At the RS-DDH level, P on the As site (PAs) (next to 2 Al and 2 B) in AlAs2B (space group P-4m2) (1 out of 16) shows a computed widest DOS gap near the Fermi level EF of 1.101 eV and a computed highest occupied to lowest unoccupied eigenvalue gap of 1.101 eV. At the rVV10 level, a neutral S self-interstitial (S_i) in Hf2S5Se3Zr2 (space group P3m1) (supercell size: 36 atoms) shows a computed widest DOS gap near the Fermi level EF of 0.486 eV and a computed highest occupied to lowest unoccupied eigenvalue gap of 0.486 eV. According to HSE06, Cd2HgMgSe4 (space group Pmm2) has a computed widest DOS gap near the Fermi level EF of 1.401 eV and a computed highest occupied to lowest unoccupied eigenvalue gap of 1.401 eV. According to DD-r²SCANH, Br2ClK (space group Cm) has a computed widest DOS gap near the Fermi level EF of 4.713 eV and a computed highest occupied to lowest unoccupied eigenvalue gap of 4.713 eV. According to r2SCAN, Cs2F4O2W (space group C2/m) has a computed widest DOS gap near the Fermi level EF of 2.838 eV and a computed highest occupied to lowest unoccupied eigenvalue gap of 2.838 eV. According to SOGGA, a neutral Ba vacancy (site 3 of 3) in Ba4Bi2O (space group P21/m) (28-atom cell) (remark: doubtful: the moment doesn't fit the electron count, so bands are partly filled on this k-mesh) has a computed widest DOS gap near the Fermi level EF of 0.436 eV and a computed highest occupied to lowest unoccupied eigenvalue gap of 0.000 eV. At the HSE06 level, Mo on the Ta site (MoTa) in GeKS5Ta (space group P-1) (1 out of 6) (remark: doubtful) shows a computed widest DOS gap near the Fermi level EF of 1.113 eV. At the DD-RSH-CAM level, N on the O site (NO) (site 2 of 4) in monoclinic lithium barium phosphate (1 out of 24) (remark: doubtful) shows a computed widest DOS gap near the Fermi level EF of 5.452 eV. At the HSE06 level, Re on the In site (ReIn) in alpha-copper indium diselenide (1 out of 8) shows a computed widest DOS gap near the Fermi level EF of 0.594 eV and a computed highest occupied to lowest unoccupied eigenvalue gap of 0.594 eV. In the lab, undoped CuInSe2 (tetragonal, I-42d) shows a band gap of 1.01 eV (direct). At the PBEsol level, a neutral vacant Se site (VSe) in Cd3MgSeTe3 (space group R3m) (supercell size: 32 atoms) shows a computed widest DOS gap near the Fermi level EF of 1.016 eV and a computed highest occupied to lowest unoccupied eigenvalue gap of 1.016 eV. According to HSE06, Cd substituting for Hg in CuHgF5 (space group P-1) (1 in 4) (remark: doubtful) has a computed widest DOS gap near the Fermi level EF of 2.142 eV. At the r²SCAN0 level, a neutral Ge-on-Te antisite in Cu2CdGeS2Te2 (space group Fmm2) (32-atom cell) shows a computed widest DOS gap near the Fermi level EF of 1.266 eV and a computed highest occupied to lowest unoccupied eigenvalue gap of 1.266 eV.